Computed values

Task: estimate the r2SCAN+D3(BJ) result for Bi₂Sb₂STe₅ [P-1, triclinic].
Answer: calculated widest DOS gap near the Fermi level EF 0.379 eV and calculated HOMO-LUMO energy gap ΔEHL 0.379 eV

Q: What does PBEsol give for BeCdSe2 [Pmn21]?
A: The enthalpy of formation is -0.63 eV atom⁻¹.

Task: estimate the LDA result for ScNbRuRh (110) [F-43m, cubic] (8.9-Å-thick slab).
Answer: density of electronic states g(E) within roughly 0.2 eV on either side of the Fermi level 0.680 states/eV per atom

Q: What does rev-vdW-DF2 give for a neutral P vacancy (V_{P}) (8-fold site) in CaRh₄P₃ [P4/mmm, tetragonal] (32-atom supercell, elemental reference states) (remark: doubtful: it includes the strain energy of another functional's geometry)?
A: The defect formation energy is 3.24 eV.

Task: estimate the rigid-ion Morse (force field) result for ZrSnO₄ [Pmma, orthorhombic].
Answer: atomic volume 12.4 Å³/atom

Task: estimate the PBEsol+D3(BJ) result for a (010)-oriented surface of imiterite (Ag₂HgS₂) (3.9-Å-thick slab).
Answer: VBM depth below vacuum 5.11 eV

Task: estimate the HSE06 result for a neutral Al vacancy (site 1 of 3) in La2Au3AgAl4 [P-4m2] (30-atom cell).
Answer: density of electronic states g(E) within roughly 0.4 eV on either side of the Fermi level 0.472 states/eV per atom

Q: What does r2SCAN give for SrRhGa (101) [P4/nmm, tetragonal] (3.7-Å-thick slab) (remark: doubtful)?
A: The density of electronic states g(E) within roughly 0.2 eV on either side of the Fermi level is 0.466 states/eV per atom.